DFT results

Calculations on Br at the Se position (next to 2 In, 1 Sb and 1 Se) in InSbSe4 in P2/m (1 in 16) with rVV10 yield a substitution energy E_sub of -1.16 eV.
With HSE06, we obtain for Ta at the Nb position in zirconium niobium aluminum carbide ZrNbAlC in P63mc (1 in 8) a substitution energy E_sub of -0.03 eV.
Calculations on Se at the Te position (next to 4 Zn) in HgZn2S2Te in P3m1 (1 in 8) with r2SCAN+rVV10 yield a substitution energy E_sub of -0.79 eV.
With MACE-MPA-0 (machine-learned potential), we obtain for Fe at the Co position in zirconium tantalum cobalt silicide ZrTaCoSi2 in I-4m2 (1 in 5) a substitution energy E_sub of 0.05 eV.
With r2SCAN+SOC, we obtain for Al substituting for Ge (5-fold site) in CaZn4Ge3 in P4/mmm (1 in 12) a substitution energy E_sub of 0.09 eV.
With HSE06, we obtain for P substituting for O in CuBiO2 in Immm (1 in 16) (remark: doubtful: it includes the strain energy of another functional's geometry) a substitution energy E_sub of 3.93 eV.
With PBEsol, we obtain for Pt at the Sb position in Sb2Se2Te in R-3m (1 in 26) (remark: doubtful: it includes the strain energy of another functional's geometry) a substitution energy E_sub of 0.49 eV.
With MACE-MPA-0 (machine-learned potential), we obtain for Cd substituting for Bi in Hf6VBi2 in P31m (1 in 6) a substitution energy E_sub of 0.89 eV.
Calculations on Si substituting for Ge (next to 1 Ge and 4 Rh) in Y2IrRh3Ge4 in C222 (1 in 12) with PBEsol yield a substitution energy E_sub of -0.63 eV.
Calculations on Si substituting for S in PtS in P42/mmc (1 in 16) with PET-OMat-S (machine-learned potential) yield a substitution energy E_sub of 1.06 eV.
Calculations on Cl at the F position in ReO3-type scandium fluoride (1 in 24) with vdW-DF2 yield a substitution energy E_sub of 2.48 eV.
With vdW-DF3-opt2, we obtain for Ge at the In position (site 2 of 6) in In6NP4As in P3m1 (1 in 18) (remark: doubtful: it includes the strain energy of another functional's geometry) a substitution energy E_sub of 0.61 eV.
With r2SCAN, we obtain for Ag substituting for Mg in MgCdZn2Se4 in I-42m (1 in 5) a substitution energy E_sub of 3.46 eV.
With PBEsol, we obtain for Sb substituting for Pt (next to 6 S) in a sheet of Pt3SeS5 (1 in 9) a substitution energy E_sub of 0.96 eV.
With r2SCAN, we obtain for Nb at the Zr position in Mg-Zr compound Mg3Zr2 in R-3m (1 in 14) a substitution energy E_sub of 0.64 eV.
Calculations on P substituting for N (next to 2 Ga and 2 In) in In3Ga2AlN6 in P2 (1 in 12) with SevenNet-l3i5 (machine-learned potential) yield a substitution energy E_sub of 1.41 eV.